Simulation summary

formula; symmetry; theory; average unscreened plasma frequency [eV]
RhZrGe; Pnma; r2SCAN, from the Fermi surface; 2.94
HfTa2N; P4/nmm; r2SCAN, from the Fermi surface; 4.77
NiZr2Sc; Cmcm; r2SCAN, from the Fermi surface; 2.82
Bi3SrBa4O12; Im-3m; r2SCAN, from the Fermi surface; 1.83
Ag4TeSe5; I4/m; r2SCAN, from the Fermi surface; 3.98
Ni5Ge; Cmmm; r2SCAN, from the Fermi surface; 4.39
HfSc3N4; Cmmm; r2SCAN, from the Fermi surface; 5.16
Al3Si; Pm-3m; r2SCAN, from the Fermi surface; 11.97